Hf2Ni2Sn in Cmmm by hybrid DFT (HSE06) → volume 17.2 Å^3/atom
SrZn₂O₃ in Immm, #71, (001) biaxial strain, ε = -3% by MS1 → strain energy per atom 12.74 meV atom⁻¹, average in-plane normal stress (+ tensile, − compressive) -5.916 GPa
LaMgPtGe2 in I-4m2 by PET-OMat-S (machine-learned potential) → elastic constant C44 53.93 GPa, νH 0.272, aggregate compressional wave velocity VP 4.337 km/s, polycrystalline transverse sound velocity 2.428 km/s, ΘD (elastic) 294.5 K
spinel MgV₂O₄, (001) biaxial strain, ε = +3% by DFT-PBEsol (remark: not the ground state) → lowest optical phonon frequency at Γ (imaginary shown as negative) -176.3 1/cm
NbW₄VC₆ in P6̄m2, #187 by revTPSS → near-Fermi-level density of states (DOS, window half-width ≈ 0.4 eV) 0.430 states/eV per atom
Pt₃Mg in Cmmm, #65 by rev-vdW-DF2 → calculated band gap 0.00 eV
MoAgNi₂ in Pmm2, #25 by MACE-MPA-0 (machine-learned potential) → lowest optical phonon frequency at Γ (imaginary shown as negative) 62.96 1/cm
MgZnHg₄Se₄Te₂ in Cm, #8, at 8 GPa by PET-MAD-S 1.6 (machine-learned potential) (remark: without LO-TO splitting) → ω_max(Γ) 358 1/cm
Cd₅OTe₄ in I4̄m2, #119 by r2SCAN+D3(BJ) → formation energy per atom -0.57 eV atom⁻¹
Mo₂TaNbC₄ in Pmmm, #47 by PET-OMAD-S (machine-learned potential) (remark: without LO-TO splitting) → ω_max(Γ) 692 1/cm
Al₃BNP₃ in Cm, #8 by MS2 → effective mass of electrons 0.25 m_0
NiPdAg2O4 in P2/m, -1% biaxial strain in the (001) plane by DFT-PBEsol → strain energy per atom 1.352 meV atom⁻¹, average in-plane normal stress (+ tensile, − compressive) -1.767 GPa
MoPt₂Ni in P4/mmm, #123 by DFT-PBEsol → formation energy per atom -0.09 eV atom⁻¹
RbF2 in I4/mmm by DFT-PBEsol → volume 18.5 Å^3/atom
Sr₄SnP in P4/mmm, #123 by DFT (LDA) → volume 34.5 Å^3/atom
BaSrHgAs₂ in Cmc2₁, #36 by r2SCAN+D3(BJ) → calculated direct gap Eg,dir 0.414 eV
AlZn in I4₁/amd, #141 by SCAN → near-Fermi-level density of states (DOS, window half-width ≈ 0.2 eV) 0.303 states/eV per atom, average electron speed at the Fermi level 15.53 10⁵ m/s
Zn₃CdBi₂P₂N₈ in P1, #1, at the lattice parameters of Zn₃CdIn₂P₂N₈ by DFT (r2SCAN) (remark: without LO-TO splitting) → ω_max(Γ) 958 1/cm
zirconium(IV) sulfide (ZrS₂) in R3̄m, #166 by HSEsol → calculated band gap 1.48 eV [measured: ZrS2 (P-3m1): band gap = 1.68 eV (n-type)]
CdBe₅S₄Te₂ in P3m1, #156 by DFT-PBEsol → lowest optical phonon frequency at Γ (imaginary shown as negative) 38.73 1/cm
MoCo2 in Immm, +3% biaxial strain in the (001) plane, other dimensions held by r2SCAN+rVV10 → net magnetic moment μ 0.87 μB per atom
LiYAuAl in F4̄3m, #216 by DFT (r2SCAN) → formation energy per atom -0.69 eV atom⁻¹
NaInSiO₄ in I4̄, #82 by hybrid DFT (HSE06) → calculated direct gap Eg,dir 4.897 eV
CaSc₂SnO₆ in R3, #146 by MGGAC → effective mass of electrons 0.57 m_0